Calculated properties

## SnTeS4 [P2/m]
r2SCAN+rVV10 results
elastic modulus c46: -4.2 GPa

## Rh3PdB2 [Pm, no. 6]
r²SCAN results
spectral width of the indefinite-permittivity range: 0.00 eV
avg. Im ε_inter for λ from 800 to 2500 nm: 40

## Mg4IrPt2 [R-3m]
r²SCAN results
R(450 nm): 57 %
R(550 nm): 63 %
R(633 nm): 67 %
R(650 nm): 67 %

## NbNi4Zn [F-43m]
r²SCAN results
distance between nearest nickel atoms: 2.33 angstrom
NN Nb–Ni separation: 2.74 angstrom
NN Ni–Zn separation: 2.74 angstrom

## Nb4BTe5 [C2/m, no. 12]
r²SCAN results
orbital-resolved DOS at EF for Nb 4d (eV⁻¹ per Nb atom): 0.47
orbital-resolved DOS at EF for B 2p (eV⁻¹ per B atom): 0.030
orbital-resolved DOS at EF for Te 5s (eV⁻¹ per Te atom): 0.007
orbital-resolved DOS at EF for Te 5p (eV⁻¹ per Te atom): 0.16

## CsKCuSb [Cmcm]
r2SCAN+rVV10 results
principal EFG component Vzz at the Cs site: -6.21 ×10²¹ V/m²
EFG asymmetry parameter η at the Cs site: 0.28
Cs quadrupolar coupling magnitude: 0.515 MHz
frequency of the uppermost Cs NQR line: 0.109 MHz
principal EFG component Vzz at the K site: -0.51 ×10²¹ V/m²
EFG asymmetry parameter η at the K site: 0.70

## Cu2FeSn3S8 [R-3m, no. 166]
r²SCAN results
formation energy from the elements: -0.49 eV/atom

## ZrV3O9 [Cc, no. 9]
HSE results
largest absolute integrated magnetization in any V atomic sphere: 0.64 μB